Calculated properties

ωB97M-V/C-PCM//B3LYP-D4 with no outer waters run on reaction [Co(H2O)6]²⁺ + C7H5N2⁻ ⇌ [Co(C7H6N2)(OH)(H2O)3]⁺ + 2 H2O in aqueous solution, ligand, in any protonation state: benzimidazole (remark: the same calculation in ωB97M-V/SMD missed its lab check) finished: binding constant expressed as log10 K at 25 °C = 11.8
PBE0-D3(BJ)/SMD//B3LYP-D4 with 12 explicit outer waters run on aqueous equilibrium [Cd(SO4)(H2O)5] + SO4²⁻ ⇌ [Cd(SO4)2(H2O)4]²⁻ + H2O, ligand, in any protonation state: sulfate (remark: the same calculation in ωB97M-V/SMD missed its lab check; the method's mean absolute error on like measurements is 3.3 log units) finished: binding constant expressed as log10 K at 25 °C = -0.3
r2SCAN-D4/SMD//B3LYP-D4 with no outer waters run on formation of [Bi(C3H4N2)2(H2O)6]³⁺ from [Bi(C3H4N2)(H2O)7]³⁺ and C3H4N2 in water with loss of H2O, ligand, in any protonation state: pyrazole (remark: the same calculation in ωB97M-V/SMD missed its lab check; the method's mean absolute error on like measurements is 10.1 log units) finished: binding constant expressed as log10 K at 25 °C = -1.6
ωB97M-V/SMD//B3LYP-D4 with no outer waters run on reaction [Cd(H2O)7]²⁺ + Br⁻ ⇌ [CdBr(H2O)5]⁺ + 2 H2O in aqueous solution (remark: this method missed its lab check; the method's mean absolute error on like measurements is 9.3 log units) finished: binding constant expressed as log10 K at 25 °C = 10.4, standard Gibbs energy of reaction (ΔrG°) at 25 °C = -59.4 kJ mol⁻¹
r2SCAN-D4/SMD//B3LYP-D4 with no outer waters run on formation of [Fe(C3H2O4)2(H2O)2]²⁻ from [Fe(C3H2O4)(H2O)4] and C3H2O4²⁻ with release of 2 H2O in aqueous solution, ligand, in any protonation state: malonate (remark: the same calculation in ωB97M-V/SMD missed its lab check; the method's mean absolute error on like measurements is 10.1 log units) finished: binding constant expressed as log10 K at 25 °C = 10.8
LC-ωPBE-D3(BJ)/SMD//B3LYP-D4 with no outer waters run on addition of one H3SiO4⁻ ligand to [Sn(H3SiO4)(H2O)4]⁺ in water to form neutral [Sn(H3SiO4)2(H2O)2] with loss of 2 H2O, ligand, in any protonation state: silicate (remark: the same calculation in ωB97M-V/SMD missed its lab check; the method's mean absolute error on like measurements is 10.4 log units) finished: binding constant expressed as log10 K at 25 °C = 16.8
r2SCAN-D4/SMD//B3LYP-D4 with no outer waters run on the aqueous equilibrium [Rh(H2O)6]³⁺ + CH2N5⁻ ⇌ [Rh(CH3N5)(OH)(H2O)4]²⁺ + H2O, ligand, in any protonation state: 5-aminotetrazolate (remark: the same calculation in ωB97M-V/SMD missed its lab check; the method's mean absolute error on like measurements is 10.1 log units) finished: binding constant expressed as log10 K at 25 °C = 24.6
DLPNO-CCSD(T)/CBS//B3LYP-D4 plus ωB97M-V/SMD solvation with no outer waters run on displacement of 2 H2O from aqueous [Au(C2H8NO)(OH)(H2O)2]³⁺ by one C2H7NO to form [Au(C2H7NO)2(H2O)]³⁺, ligand, in any protonation state: ethanolamine (remark: the same calculation in ωB97M-V/SMD missed its lab check; the method's mean absolute error on like measurements is 9.5 log units; a structure keeps a stray imaginary mode) finished: binding constant expressed as log10 K at 25 °C = 22.2
ωB97M-V/SMD//B3LYP-D4 with no outer waters run on formation of [Pd(C3H2O4)2]²⁻ from [Pd(C3H2O4)(H2O)2] and C3H2O4²⁻ with release of 2 H2O in aqueous solution, ligand, in any protonation state: malonate (remark: this method missed its lab check; the method's mean absolute error on like measurements is 9.3 log units) finished: binding constant expressed as log10 K at 25 °C = 15.7, standard Gibbs energy of reaction (ΔrG°) at 25 °C = -89.4 kJ mol⁻¹
ωB97M-V/SMD//B3LYP-D4 with 12 explicit outer waters run on aqueous equilibrium [Al(C6H4O2)2(H2O)2]⁻ + C6H4O2²⁻ ⇌ [Al(C6H4O2)3]³⁻ + 2 H2O, ligand, in any protonation state: catecholate (remark: this method missed its lab check; the method's mean absolute error on like measurements is 2.5 log units) finished: binding constant expressed as log10 K at 25 °C = 12.7, standard Gibbs energy of reaction (ΔrG°) at 25 °C = -72.2 kJ mol⁻¹
PBE0-D3(BJ)/SMD//B3LYP-D4 with 12 explicit outer waters run on reaction [La(H2O)9]³⁺ + C10H12N2O8⁴⁻ = [La(C10H12N2O8)(H2O)3]⁻ + 6 H2O in water, ligand, in any protonation state: ethylenediaminetetraacetate (remark: the same calculation in ωB97M-V/SMD missed its lab check; the method's mean absolute error on like measurements is 3.3 log units) finished: binding constant expressed as log10 K at 25 °C = 31.7
ωB97M-V/SMD//B3LYP-D4 with no outer waters run on displacement of 2 H2O from aqueous [Rh(H2O)6]³⁺ by one C2H8N2 to form [Rh(C2H8N2)(H2O)4]³⁺, ligand, in any protonation state: ethylenediamine (remark: this method missed its lab check; the method's mean absolute error on like measurements is 9.3 log units) finished: binding constant expressed as log10 K at 25 °C = 32.8, standard Gibbs energy of reaction (ΔrG°) at 25 °C = -187.3 kJ mol⁻¹
r2SCAN-D4/SMD//B3LYP-D4 with 12 explicit outer waters run on the aqueous equilibrium [Cr(NO3)(H2O)5]²⁺ + NO3⁻ ⇌ [Cr(NO3)2(H2O)4]⁺ + H2O, ligand, in any protonation state: nitrate (remark: the same calculation in ωB97M-V/SMD missed its lab check; the method's mean absolute error on like measurements is 2.9 log units) finished: binding constant expressed as log10 K at 25 °C = 3.2
ωB97M-V/SMD//B3LYP-D4 with no outer waters run on formation of [Pb(C6H4O2)2]²⁻ from [Pb(C6H4O2)(H2O)2] and C6H4O2²⁻ with release of 2 H2O in aqueous solution, ligand, in any protonation state: catecholate (remark: this method missed its lab check; the method's mean absolute error on like measurements is 9.3 log units) finished: binding constant expressed as log10 K at 25 °C = 14.3, standard Gibbs energy of reaction (ΔrG°) at 25 °C = -81.4 kJ mol⁻¹
LC-ωPBE-D3(BJ)/SMD//B3LYP-D4 with no outer waters run on reaction of [Co(H2O)6]²⁺ with C10H8N2 in water to give [Co(C10H8N2)(H2O)4]²⁺ and 2 H2O, ligand, in any protonation state: 2,2′-bipyridine (remark: the same calculation in ωB97M-V/SMD missed its lab check; the method's mean absolute error on like measurements is 10.4 log units) finished: binding constant expressed as log10 K at 25 °C = 12.7
ωB97M-V/SMD//B3LYP-D4 with 12 explicit outer waters run on [Mn(H2O)6]3+ + C5H7O2- = [Mn(C5H7O2)(H2O)4]2+ + 2 H2O (aqueous), ligand, in any protonation state: acetylacetonate (remark: this method missed its lab check; the method's mean absolute error on like measurements is 2.5 log units) finished: binding constant expressed as log10 K at 25 °C = 17.0, standard Gibbs energy of reaction (ΔrG°) at 25 °C = -97.2 kJ mol⁻¹
ωB97M-V/SMD//B3LYP-D4 with no outer waters run on addition of one H2PO4⁻ ligand to [Sn(H2PO4)(H2O)4]⁺ in water to form neutral [Sn(H2PO4)2(H2O)] with loss of 3 H2O, ligand, in any protonation state: phosphate (remark: this method missed its lab check; the method's mean absolute error on like measurements is 9.3 log units) finished: binding constant expressed as log10 K at 25 °C = 10.4, standard Gibbs energy of reaction (ΔrG°) at 25 °C = -59.5 kJ mol⁻¹
ωB97M-V/SMD//B3LYP-D4 with no outer waters run on aqueous equilibrium [Ce(C2H5NO2)(OH)(H2O)5]³⁺ + C2H4NO2⁻ ⇌ [Ce(C2H5NO2)2(OH)2(H2O)4]²⁺, ligand, in any protonation state: glycinate (remark: this method missed its lab check; the method's mean absolute error on like measurements is 9.3 log units) finished: binding constant expressed as log10 K at 25 °C = 13.3, standard Gibbs energy of reaction (ΔrG°) at 25 °C = -76.1 kJ mol⁻¹